First-principles data

atomic O adsorbed on bare C54-TiSi2(001) (coverage 0.64 per nm²) was studied in r2SCAN+rVV10 (remark: the thin slab distorts; the surface is metastable, as it has a lower form), where its net atoms-in-molecules (Bader) charge on the adsorbate equals -1.47 e, its Φ(with adsorbate) − Φ(without adsorbate) equals 0.17 eV and its absolute value of the Hirshfeld magnetic moment on the adsorbate equals 0.00 μB.
CoSi2 [Fm-3m] (fluorite-type structure, under a constant hydrostatic pressure of 4 GPa) was studied in DFT (r2SCAN), where its a equals 5.279 angstrom. Measurements on CoSi2 (fluorite, Fm-3m) at ambient pressure find a = 5.36 Å (298 K).